{"formula": "initially unpassivated tungsten (110) surface with sulfur adsorbed to an areal density of 4.7 atoms/nm²", "case": "removal of one surface atom as W(g), A = 0.85 nm² per surface cell", "xc": "RPBE//r2SCAN+rVV10", "remark": "not checked against measurements; an upper bound", "removal energy (at the easiest site found, with any ligands taken from the surface) [eV]": 8.51}
{"formula": "amorphous indium gallium zinc oxide with an atomic ratio of In:Ga:Zn = 2:1:2", "case": "O atom (bonded to 2 In, 1 Ga and 1 Zn at 2.01 to 2.27 Å), pristine structure from quench run 5", "xc": "DFT-r2SCAN", "remark": "such values missed their lab check; a learned potential made the glass; the sign means little, as η is near 1", "quadrupole coupling C_Q of ¹⁷O [MHz]": -1.96, "field-gradient asymmetry η": 0.91}
{"formula": "single He atom inserted into amorphous MoN", "case": "in one cell, at the most stable site, with nearby atoms Mo 2.22, N 2.38, N 2.44, N 2.46, N 2.48, Mo 2.56 Å away", "xc": "DFT-r2SCAN", "remark": "a learned potential made the glass", "Bader charge of He [e]": -0.05, "rough partial volume of He [Å³]": 3.3, "largest displacement of a host atom (one of N) [Å]": 0.31}
{"formula": "amorphous Si44O66 (SiOₓ, x = 1.5)", "case": "one NH3 molecule, at one cell's bottleneck, in a ring of 7 Si and 5 O atoms, centred 1.57 Å from the nearest atom of the undisturbed glass, closest contact H to O 1.80 Å, at the transition state", "xc": "r2SCAN+rVV10", "remark": "the glass is a bond-switching model; for the intact gas, which may also react with the glass; a lower path may be missing", "Bader charge of the molecule [e]": 0.02, "longest bond length in the molecule [Å]": 1.024, "largest displacement of an atom of the glass [Å]": 0.95, "strain energy of the glass [eV]": 2.17}
{"formula": "rearranged form of amorphous SiO2 with OH, then modified (added HCl: 2.8 per nm²)", "case": "recoil ejection of Cl from the surface, kick along the outward normal to the Cl atom, which has no covalent bonds to the surface and lies 0.25 Å below the highest atom, 1.45 nm² cell at 0 K, one trajectory after a recoil of 1.915 eV", "xc": "r2SCAN molecular dynamics", "remark": "may be off, as the trajectory didn't conserve energy well; a learned potential made the glass", "gain in potential energy (at 185.8 fs) [eV]": 1.30, "gain in potential energy (at 233.8 fs) [eV]": 1.43}
{"formula": "gallium nitride (GaN)", "case": "complex formed by Fe incorporated on the Ga sublattice and Li incorporated on the Ga sublattice (Fe(Ga)–Li(Ga)), charge state -2, total spin 5/2, point group approx. Cs", "xc": "r2SCAN on HSE06 geometries", "net spin on all the Fe atoms [electrons]": 3.97, "net spin on all the Ga atoms [electrons]": 0.13, "net spin on all the Li atoms [electrons]": 0.01, "net spin on all the N atoms [electrons]": 0.89}
{"formula": "corundum (alumina)", "case": "Zr incorporated on the Al sublattice (Zr(Al)), M_tot = 1 μ_B at q = 0, M_tot = 2 μ_B at q = -1", "xc": "DFT-r2SCAN", "remark": "from an extrapolated curve; such barriers missed their lab check, and real ones can be far lower", "Marcus capture barrier (electron capture at charge 0) [eV]": 0.06}
{"formula": "CH3CH(CH3)OH* → CH3CH(CH2)OH* + H* on Ir(111) with 2.5 Me-amd per nm²", "case": "1.61 nm² cell, Me-amd: N,N'-dimethylacetamidinate", "xc": "r2SCAN+rVV10//rev-vdW-DF2", "remark": "the same calculation in rev-vdW-DF2 missed its lab check on clean surfaces' barriers; any barrier to entering the layer is left out", "energy of the transition state relative to the gas-phase reactant [eV]": 0.09}
{"formula": "oxidation of the Si–H bond in the SiGe cluster model Si(GeH3)3–H by H2SO5 in aqueous solution", "case": "3 extra explicit H2O, preassociated etchant at 1 mol/L, concerted oxidation", "xc": "LC-ωPBE-D3(BJ)/SMD//B3LYP-D4", "remark": "this method missed its lab check", "Gibbs energy of the reactant complex relative to the separated reactants (25 °C) [kJ/mol]": 27.9, "Gibbs energy of the transition state relative to the separated reactants (Si-O forms, H-O forms, Si-H breaks, O-O breaks and 2 H transfers, 25 °C) [kJ/mol]": 150.4, "Gibbs energy of the product complex relative to the separated reactants (25 °C) [kJ/mol]": -407.9}
{"formula": "trigonal tantalum hemicarbide (Ta2C)", "sg": "P-3m1", "case": "Na diffusion via vacancies, substitutional on the Ta site, paired with V_Ta", "xc": "optB86b-vdW on r2SCAN geometries", "remark": "not checked against measurements; activation energies built on it missed their lab check", "migration barrier (within the (001) plane) [eV]": 3.89, "upper bound on the migration barrier (in all three dimensions) [eV]": 6.54, "top of the highest hop in which the guest moves (above the lowest guest-vacancy pair) [eV]": 2.51}
{"formula": "polar orthorhombic hafnium oxide", "sg": "Pca2_1", "case": "Si incorporated on the Hf sublattice (Si(Hf)), spin-polarized, total moment 0 μB at charge state 0 and 1 μB at charge state -1, not the lowest-energy structure but a metastable one at charge state 0", "xc": "DD-r2SCAN", "remark": "the carrier changes its orbital on the way; from an extrapolated curve; such barriers missed their lab check, and real ones can be far lower", "classical capture barrier from the configuration-coordinate curves (electron capture at charge 0) [eV]": 0.05, "Marcus capture barrier (electron capture at charge 0) [eV]": 0.03}
{"formula": "amorphous ternary oxide containing gallium and zinc in a mole ratio of 1 to 5", "case": "Zn atom (bonded to 5 O at 2.01 to 2.24 Å), pristine structure from quench run 3", "xc": "HSE06 on r2SCAN geometries", "remark": "such values missed their lab check; a learned potential made the glass", "quadrupole coupling C_Q of ⁶⁷Zn [MHz]": 9.2}
{"formula": "clean Rh(111) surface", "case": "band of the antisymmetric C-H stretch of CH3 bonded to N (2 modes per cell) at the reacting site before the step NMe2* + H* → HNMe2 (earlier: HNMe2 dissociates at a bond to H), A_cell = 1.0 nm²", "xc": "r2SCAN+rVV10", "mean length of the stretching bonds [Å]": 1.097, "Cartesian force constant between the bond's two atoms (along the bond) [eV/Å²]": 28.7}
{"formula": "oxygen vacancy with F added, close to the interface between SiO2 and Si(001) (model 3)", "case": "a-SiO2 side of interface 1, d = 1.8 Å", "xc": "DFT-r2SCAN", "remark": "one site in one model; its depth differs with its charge; not checked against measurements", "binding energy (positive if bound) relative to a free F atom (charge 0 before and after) [eV]": 4.62, "binding energy (positive if bound) relative to a free F atom (Fermi level at the CBM of Si) [eV]": 4.62}
{"formula": "reaction Ru(CH2CHCHCH2)(PhEt)* + O* → Ru(cyclo[C(CHCH3)CHCHCHCHCH])(CH2CHCHCH2)* + OH* on Ru(0001) precovered with 5.0 O per nm²", "case": "1.59 nm² cell, PhEt: ethylbenzene", "xc": "harmonic transition-state theory on RPBE//rev-vdW-DF2", "remark": "a pose with a barely broken bond is lower; an adsorbed state may be short-lived; may be too fast, as any rise to the separated fragments isn't counted", "log10 of the forward rate constant in s⁻¹ (200 °C, per site at unit coverages)": 3.5, "log10 of the forward rate constant in s⁻¹ (300 °C, per site at unit coverages)": 5.2, "log10 of the forward rate constant in s⁻¹ (400 °C, per site at unit coverages)": 6.3}
{"formula": "otherwise clean Si0.5Ge0.5(001)-2×1, strained to the lattice of Si (−2.0%)", "case": "reaction GeH2* → GeH* + H* (decomposition of an adsorbed fragment; the group's H moves to a surface Si atom that is two bonds from its site) bridging the two atoms of one dimer (Si and Si), 2.36 nm² cell", "xc": "HSE06-D3(BJ)//r2SCAN+rVV10", "remark": "r2SCAN+rVV10 missed its lab check on barriers; one random arrangement of the alloy; the path was followed in a higher electronic state", "activation barrier [eV]": 0.88}
{"formula": "aluminum nitride (AlN)", "case": "Ir incorporated on the Al sublattice (Ir(Al)), spin-polarized, total moment 2 μB at charge state -2 and 1 μB at charge state -3, not the lowest-energy structure but a metastable one at charge state -3", "xc": "HISS", "remark": "such values missed their lab check", "vertical photoionization energy (electron release from charge -3) [eV]": 1.75, "vertical emission energy if radiative (hole capture at charge -3) [eV]": 4.87, "vertical photoionization energy (hole release from charge -2) [eV]": 6.59}
{"formula": "amorphous In-Ga-Zn oxide (In:Ga:Zn = 1:3:6)", "case": "O atom (bonded to 3 Ga; 3.99 Å from the defect) at interstitial H (charge -1; as a hydroxyl; nearest metals Zn at 2.4 Å, Ga at 2.4 Å, Zn at 2.5 Å, Zn at 2.6 Å and Ga at 2.6 Å)", "xc": "LAK on r2SCAN geometries", "remark": "such values missed their lab check; a learned potential made the glass; metals trap two of the electrons, and in HSE06 such forms are almost never as stable as charge +1; includes a lasting rearrangement of the glass", "quadrupole coupling C_Q of ¹⁷O [MHz]": 5.82}
{"formula": "zircon (ZrSiO4)", "case": "complex formed by Y incorporated on the Zr sublattice and a missing O atom (Y(Zr)–v(O)), charge 0, spin 1/2, about Cs symmetry, nucleus: O with 1 Si at 1.61 Å and 2 Zr at 2.15 to 2.30 Å, 1.61 Å from the atom with the most spin, mean of 2 alike", "xc": "DD-PBE0 on HSE06 geometries", "remark": "this charge is never the stable one", "isotropic ¹⁷O hyperfine coupling a [MHz]": -31.3, "axial ¹⁷O hyperfine coupling b (A∥ = a + 2b) [MHz]": -9.61, "quadrupole coupling eQVzz/h of ¹⁷O [MHz]": -3.04, "net spin on the atom (in its Voronoi cell) [electrons]": 0.056}
{"formula": "F-43m AlAs host with silicon incorporated at 1.56% of the aluminum lattice positions (3.4×10²⁰ cm⁻³)", "case": "neutral dopants arranged periodically, fixed undoped r2SCAN cell, without spin-orbit interaction", "xc": "TASK on r2SCAN geometries", "remark": "not checked against measurements", "Fermi level above the conduction band edge (undoped host with as many electrons in rigid bands) [eV]": 0.231, "density of states at the Fermi level (undoped host with as many electrons in rigid bands) [per eV per cm³]": 2.4e+21}
{"formula": "glassy ZnSnO3", "case": "reaction Sn-O + H2 → Sn-H + H-O of one molecule with one Sn-O bond, representative Sn–O bond of 2.09 Å, attacked Sn 6-coordinated by O, leaving O bonded to 2 Sn and 1 Zn at 98° and 108° to the bond, reactant complex with the molecule alongside", "xc": "r2SCAN+rVV10", "remark": "a learned potential made the glass", "Bader charge of the attacked Sn [e]": 2.55, "Bader charge of the leaving O [e]": -1.29, "Bader charge of the molecule's attacking H [e]": 0.01, "Bader charge of the transferred H [e]": -0.03}
{"formula": "4H-silicon carbide", "case": "complex formed by vanadium incorporated on the Si sublattice and a F interstitial defect, 4H polytype, charge -2, spin 1, on the hexagonal site of Si, about Cs symmetry, nucleus: V with 1 F at 1.92 Å and 4 C at 2.03 to 2.09 Å, part of the defect and with the most spin", "xc": "DD-PBE0 on HSE06 geometries", "net spin on the atom (in its Voronoi cell) [electrons]": 1.817}
{"formula": "hexagonal boron nitride", "case": "complex formed by Al incorporated on the B sublattice and a N-on-B antisite defect (Al(B)–N(B)), at the measured lattice, charge +1, spin 1/2, about C1 symmetry, nucleus: N with 1 N at 1.38 Å and 2 B at 1.46 to 1.48 Å, 1.38 Å from the atom with the most spin", "xc": "PBEsol on HSE06 geometries", "isotropic ¹⁴N hyperfine coupling a [MHz]": 0.81, "axial ¹⁴N hyperfine coupling b (A∥ = a + 2b) [MHz]": 5.48, "quadrupole coupling eQVzz/h of ¹⁴N [MHz]": 4.87, "net spin on the atom (in its Voronoi cell) [electrons]": 0.097}
{"formula": "slab model of the orthorhombic Pca21 Hf0.5Zr0.5O2 (100) surface (free-standing, 6 cation layers)", "case": "in-plane cell relaxed, areas from the as-cut cell, no adsorbates, polar axis along [001], Hf and Zr on alternating planes, faces identified by the as-cut polarization", "xc": "PBEsol on r2SCAN+rVV10 geometries", "remark": "not checked against measurements; the film left that phase as it relaxed, and what it became depends on the search", "excess energy per surface area (mean of both faces, relative to the crystal) [J/m²]": 0.978, "energy relative to the bulk monoclinic (P21/c) phase [meV per cation]": 314.6}